Calculated properties

CdSiO3 [C2/m], (100) surface, 13.5 Å film | DFT-PBE | mean distance to the nearest neighbour: 1.762 Å | distance between the film's outermost nuclei: 13.01 Å | shortest distance between two atoms: 1.609 Å
AgCuSnSe<sub>3</sub> [Cm] | PET-MAD-S 1.6 (machine-learned potential) | volume: 25.5 Å³ per atom
CsBi<sub>2</sub> [Fd-3m], Pb dopant on a Bi site, 1 in 16 | DFT (LDA) (remark: doubtful: it includes the strain energy of another functional's geometry) | substitution energy: 0.11 eV
Mo<sub>2</sub>SSe<sub>3</sub> [P3m1], neutral S-on-Mo antisite (next to 3 S and 3 Se), under -1% of biaxial strain in the (0001) plane, 24-atom cell | DFT (LDA) (remark: doubtful) | net spin moment of the cell: 0.497 μB | largest spin moment on one atom: 0.105 μB